Computed values

Within GGA-PBEsol, Cd2SeTe in Pmn21 is found to have a volume of 31 Å³/atom.
TiAl2NbCo8 in R3m was studied in PBE+rVV10L, where its total magnetic moment per atom equals 0.5 Bohr magnetons per atom.
Bi2Te3 in R-3m was studied in GW (G₀W₀@PBEsol), where its calculated Eg equals 0.5 eV. In the lab, it shows a band gap of 0.14 eV (rhombohedral).
Within r²SCAN, NbTa5IrPt in Pmm2 (-1% biaxial strain in the (100) plane) is found to have a near-Fermi-level density of states (DOS, window half-width ≈ 0.2 eV) of 0.679 states/eV per atom, a strain energy Es of 5.908 meV atom⁻¹ and a direction-averaged in-plane stress σip (positive for tension) of -5.615 GPa.
Within GFN1-xTB (tight binding), AlB6N6Sb in Fmm2 is found to have a volume of 11 Å³/atom.
Within GGA-PBEsol, Al3P2As in P3m1 (-1.5% uniaxial strain along [0001]) is found to have a min. optical phonon freq. at Γ (imag. as negative) of 72.83 cm-1.
Within r²SCAN, rhombohedral Al4C3 in R-3m (+1.5% biaxial strain in the (0001) plane) (remark: doubtful) is found to have an electron effective mass m* of 0.35 mₑ.
Within r²SCAN, HfWO4 in Cmmm is found to have a lattice parameter a of 6.767 Å, a lattice parameter b of 6.928 Å, a c lattice constant of 3.058 Å, a theoretical density of 9.876 g/cm^3, an average nearest-neighbor distance ⟨dNN⟩ of 2.027 Å and a distance from tungsten to the closest atom in its first coordination shell of 1.998 Å.
Within Stillinger-Weber (force field), CdHg2ZnTe4 in Pmm2 (-2.4% uniaxial strain along [001]) is found to have a volume of 32 Å³/atom.
Within PW91, YP2 in P6/mmm is found to have a volume of 19 Å³/atom.
Within HSE06@PBE, a two-dimensional crystal of ZnSeO4 is found to have a calculated lowest direct bandgap of 3.675 eV.
A two-dimensional crystal of Ge2SSe (+1% biaxial strain in its plane) was studied in GGA-PBE (remark: doubtful: it relaxed to a cell whose proportions differ from the given one's by over 8%), where its strain energy Es equals 1.229 meV atom⁻¹ and its avg. in-plane σ2D (tension > 0) equals 0.449 N/m.